compound & case & method & remark & result \\
\hline
the reaction CHC* → CH* + C* on Ru(0001) precovered with 3.9 CO per nm² & 1.02 nm² cell & harmonic transition-state theory on optB88-vdW//rev-vdW-DF2 & the same calculation in rev-vdW-DF2 missed its lab check on clean surfaces' barriers & decadic logarithm of the forward rate coefficient in s⁻¹ at 200 °C 2.2; decadic logarithm of the forward rate coefficient in s⁻¹ at 300 °C 4.0; decadic logarithm of the forward rate coefficient in s⁻¹ at 400 °C 5.4; log10 of the backward rate constant in site⁻¹ s⁻¹ at 300 °C and unit coverages 2.3 \\
reaction Mo(CH2CHCH2)Cp(CO)2* → Mo(cyclo[CCHCHCHCH])(CH2CHCH2)(CO)2* + H* on Mo(110) precovered with 4.6 H per nm² & A = 1.75 nm² & harmonic transition-state theory on rev-vdW-DF2 & this method missed its lab check on clean surfaces' barriers; a bond is so stretched that an adsorbate may be little more than its pieces; an adsorbed state may be short-lived; the barrier may be far too high, as the path may not begin at the reactant's lowest pose; may be too fast, as any rise to the separated fragments isn't counted & decadic logarithm of the forward rate coefficient in s⁻¹ at 200 °C 2.6; decadic logarithm of the forward rate coefficient in s⁻¹ at 300 °C 4.3; decadic logarithm of the forward rate coefficient in s⁻¹ at 400 °C 5.5 \\